First-principles data

r2SCAN on HSE06 geometries predicts that the Y_Hf-V_O associate in polar orthorhombic hafnium dioxide [Pca2_1] (charge 0, spin 1/2, on the O site with 3 Hf at a mean 2.10 Å, about C1 symmetry, nucleus: O with 4 Hf at 2.09 to 2.33 Å, 2.2 Å from the atom with the most spin) (remark: the electron may be partly the host's own; in a test radical the isotropic part was over 25% off the all-electron value) has an isotropic part of the ¹⁷O hyperfine tensor of -19.1 MHz and an anisotropic ¹⁷O hyperfine coupling constant b (A∥ = a + 2b) of -5.22 MHz.

DD-PBE0 on HSE06 geometries gives the La_Zr-La_Zr associate in m-zirconium oxide (charge -1, spin 1/2, about C1 symmetry, nucleus: O with 2 Zr at 2.18 Å and 1 La at 2.54 Å, with the most spin) (remark: this charge is never the stable one) an isotropic part of the ¹⁷O hyperfine tensor of -42.4 MHz, an anisotropic ¹⁷O hyperfine coupling constant b (A∥ = a + 2b) of -120 MHz, a ¹⁷O quadrupole coupling constant of -14.2 MHz and a N↑ − N↓ in the atom's Voronoi cell of 0.808 electrons.

hybrid DFT (HSE06) gives the Hf_Al-Zr_Al associate in alpha-aluminium oxide (charge +1, spin 1/2, about C3 symmetry, nucleus: O with 2 Al at 1.86 to 1.87 Å, 1 Hf at 2.13 Å and 1 Zr at 2.18 Å, 2.18 Å from the atom with the most spin, mean of 3 alike) an isotropic part of the ¹⁷O hyperfine tensor of -8.42 MHz, an anisotropic ¹⁷O hyperfine coupling constant b (A∥ = a + 2b) of -5.17 MHz, a ¹⁷O quadrupole coupling constant of -2.89 MHz, a quadrupole asymmetry parameter of 0.66, a N↑ − N↓ in the atom's Voronoi cell of 0.052 electrons and a s contribution to the site's PAW-sphere spin magnetisation of 0.001 electrons.

DD-PBE0 on HSE06 geometries gives the point defect Ag_Hf in HZO (HfZrO4) [Pc] (polar orthorhombic phase, Hf and Zr in alternate (001) planes, charge +1, spin 1, about C1 symmetry, nucleus: O with 1 Ag at 2.06 Å, 1 Hf at 2.20 Å and 2 Zr at 2.20 to 2.34 Å, 2.52 Å from the atom with the most spin) (remark: a lower, rearranged state exists) an isotropic part of the ¹⁷O hyperfine tensor of -10.6 MHz, an anisotropic ¹⁷O hyperfine coupling constant b (A∥ = a + 2b) of -5.67 MHz, a ¹⁷O quadrupole coupling constant of -5.30 MHz and a N↑ − N↓ in the atom's Voronoi cell of 0.086 electrons.

hybrid DFT (HSE06) gives the Fe_Ga-Zr_Ga associate in monoclinic gallia (charge +1, spin 5/2, on the Ga site with 6 O at a mean 2.00 Å and the Ga site with 6 O at a mean 2.00 Å, about C1 symmetry, nucleus: O with 3 Ga at 1.87 to 2.09 Å and 1 Fe at 2.05 Å, 2.05 Å from the atom with the most spin) an isotropic part of the ¹⁷O hyperfine tensor of -10.7 MHz, an anisotropic ¹⁷O hyperfine coupling constant b (A∥ = a + 2b) of -2.91 MHz, a ¹⁷O quadrupole coupling constant of -2.55 MHz, a quadrupole asymmetry parameter of 0.29, a N↑ − N↓ in the atom's Voronoi cell of 0.091 electrons and a s contribution to the site's PAW-sphere spin magnetisation of 0.006 electrons.